Computed values

amorphous phase of In-Ga-Zn-O with 2:1:2 cation stoichiometry, O atom (bonded to 1 In and 3 Zn at 1.97 to 2.15 Å), no defects, quench #1
functional: LAK on r2SCAN geometries
remark: such values missed their lab check; a learned potential made the glass; the sign means little, as η is near 1
¹⁷O quadrupole coupling constant (C_Q): -2.18 MHz

one hydrogen atom introduced into the amorphous Ta2N structure, averaged over the simulated samples, no tunneling contribution
functional: r2SCAN + harmonic transition-state theory
remark: not checked against measurements; for H in metallic glasses such barriers are mostly above the measured ones; a learned potential made the glass; may be off by several orders of magnitude
log₁₀(D/m² s⁻¹) at 25 °C: -21.4
log₁₀(D/m² s⁻¹) at 100 °C: -18.4
log₁₀(D/m² s⁻¹) at 400 °C: -13.0